- Cu$_9$YSi$_2$ (I4$_1$/amd, no. 141): DFT-r2SCAN reflectivity at 450 nm 52 %, reflectivity at 550 nm 54 %, reflectivity at 633 nm 59 %, reflectivity at 650 nm 59 %
- CuPd$_2$Sr$_2$ (C2/c, no. 15): DFT-r2SCAN imaginary part of the interband dielectric function at 0.5 eV 41, imaginary part of the interband dielectric function at 0.75 eV 35, imaginary part of the interband dielectric function at 1 eV 24, imaginary part of the interband dielectric function at 1.25 eV 18, imaginary part of the interband dielectric function at 1.5 eV 15, imaginary part of the interband dielectric function at 2 eV 12